{"formula": "cobalt rhodium telluride CoRhTe₄", "sg": "P2/m", "xc": "r2SCAN+rVV10", "shortest Co–Te distance [angstrom]": 2.55, "shortest Rh–Te distance [angstrom]": 2.64}
{"formula": "NH4NaNi3(P2O7)2·2H2O", "sg": "C2/c", "xc": "r2SCAN+U", "Néel temperature TN [K]": 1.8, "mean-field critical temperature [K]": 7.5, "Curie–Weiss temperature [K]": 5.0, "spin wave (SW) bandwidth WSW [meV]": 3.7, "maximum magnon velocity v_max [km s⁻¹]": 0.22}
{"formula": "scandium rhodium boride ScRh₂B₂", "sg": "I4/mmm", "xc": "DFT-r2SCAN", "heat of formation [eV/atom]": -0.74}
{"formula": "C₃H₅KO₄", "sg": "P2₁/c", "xc": "r2SCAN+rVV10", "average Bader charge of K [e]": 0.89, "average Bader charge of H [e]": 0.27, "average Bader charge of C [e]": 0.92, "average Bader charge of O [e]": -1.25}
{"formula": "calcium lanthanum aluminum oxide CaLa₂AlO", "sg": "P4/mmm", "xc": "DFT-r2SCAN", "bulk modulus B0 [GPa]": 65}
{"formula": "bismuth indium aluminum selenide BiIn₂AlSe₆", "sg": "C2/c", "xc": "r2SCAN+rVV10", "C11 [GPa]": 16.8, "C12 [GPa]": 4.5, "C13 [GPa]": 10.2, "C22 [GPa]": 37.9, "C23 [GPa]": 21.0, "C33 [GPa]": 43.6}
{"formula": "barium chromium oxide Ba₂CrO₅", "sg": "C2/m", "xc": "r2SCAN shifted to the HSE06 gap", "RI (long-wavelength limit)": 2.02, "high-frequency dielectric constant ε∞": 4.10, "refractive index at a wavelength of 589 nm": 2.18, "birefringence in the long-wavelength limit": 0.059, "birefringence (λ = 589 nm)": 0.106, "direct absorption onset at α = 1 μm⁻¹ [eV]": 2.44}
{"formula": "cesium thallium lanthanum bromide Cs₂TlLaBr₆", "sg": "P2₁/c", "xc": "r2SCAN+rVV10", "heat of formation [eV/atom]": -1.93}
{"formula": "CdGe₂Na₂S₆", "sg": "Cc", "xc": "DFT-r2SCAN", "r2SCAN band gap before spin-orbit correction [eV]": 2.80}
{"formula": "LiAg2MnCl6", "sg": "P1", "xc": "r2SCAN+U shifted to the HSE06 gap", "calculated absorption edge offset above Eg [eV]": 0.04, "direct absorption onset at α = 10 μm⁻¹ [eV]": 1.03, "ideal PCE at 0.5 μm absorber thickness (direct transitions only) [%]": 29.2}
{"formula": "SrIr₂In₅ intermetallic", "sg": "Immm", "xc": "DFT-r2SCAN", "C11 [GPa]": 81.5, "C12 [GPa]": 63.4, "C13 [GPa]": 46.9, "C22 [GPa]": 125, "C23 [GPa]": 68.7, "C33 [GPa]": 101}
{"formula": "lithium ditungstate", "sg": "P1̄", "xc": "r2SCAN shifted to the HSE06 gap", "RI (long-wavelength limit)": 1.98, "high-frequency dielectric constant ε∞": 3.92, "refractive index at a wavelength of 589 nm": 2.03, "birefringence in the long-wavelength limit": 0.107, "birefringence (λ = 589 nm)": 0.115, "Abbe no.": 30}